Computed values

When In₃Se₂S₂ (R-3m) is calculated with r2SCAN meta-GGA, the net magnetization is 0.00 μ_B/atom.

When PdCu₂ (I4/mmm) is calculated with r2SCAN meta-GGA, the net magnetization is 0.00 μ_B/atom.

When Hg₃Cd₈TaSe₁₂ (P1) is calculated with r2SCAN+rVV10, the net magnetization is 0.00 μ_B/atom.

We ran HSE06 hybrid DFT on Tl₂Ti₂O₅ (C2/m) and found that its net magnetization is 0.00 μ_B/atom.